tetragonal Nb4FeP (P4/mcc, tetragonal) | DFT-PBE | formation energy -0.39 eV/atom
hexagonal AgPtAu2 (P-6m2, hexagonal) | DFT-PBE | formation energy 0.00 eV/atom
hexagonal MoAs (P6_3/mmc, hexagonal) | SevenNet-0 (machine-learned potential) | formation energy -0.24 eV/atom
Y2Ti2O3S3 (P-4m2) | DFT (LDA) (remark: doubtful: it includes the strain energy of another functional's geometry) | formation energy -2.47 eV/atom
trigonal GaAl5N5P (P3m1, trigonal) | DFT (r2SCAN) (remark: doubtful: it includes the strain energy of another functional's geometry) | formation energy -1.18 eV/atom
hexagonal MgS (P6_3mc, hexagonal) | DFT-PBE | formation energy -1.42 eV/atom; vs measured: MgS (Fm-3m): formation enthalpy = -347 kJ/mol (298 K)
rhombohedral SnSb7 (R-3, rhombohedral) | PET-MAD-S 1.6 (machine-learned potential) | formation energy 0.14 eV/atom
tetragonal RuCuTi2 (P4/mmm, tetragonal) | TPSS (remark: doubtful: it includes the strain energy of another functional's geometry) | formation energy -0.38 eV/atom
trigonal ordered InAs0.25Sb0.75 (P3m1, trigonal) | DFT-PBEsol | formation energy -0.08 eV/atom
hexagonal ZrRu3B2 (P6/mmm, hexagonal) | SevenNet-l3i5 (machine-learned potential) | formation energy -0.49 eV/atom
TaNb3Se8 (P2/m) | SCAN (remark: doubtful: it includes the strain energy of another functional's geometry) | formation energy -0.69 eV/atom
FeCoPd (Pmm2) | SevenNet-l3i5 (machine-learned potential) (remark: doubtful: it relaxed to a cell whose proportions differ from the given one's by over 8%) | formation energy -0.02 eV/atom
In3GaAs2P2 (P-4m2) | MACE-MPA-0+D3(BJ) (machine-learned potential) | formation energy -0.21 eV/atom
Sc3LaC (Pm-3m) | MACE-MPA-0 (machine-learned potential) | formation energy -0.09 eV/atom
Hf2TiMoO8 (Cm) | DFT-PBEsol (remark: doubtful: a missing or small moment may come from starting with too little spin, or none) | formation energy -2.98 eV/atom
orthorhombic NbWMo2S8 (Imm2, orthorhombic) | optB86b-vdW (remark: doubtful: it includes the strain energy of another functional's geometry) | formation energy -1.08 eV/atom